When FeSO4 (ferrous sulfate) (Pnma) is calculated with r²SCAN+U, the cV(298 K) is 0.644 kJ/(kg K).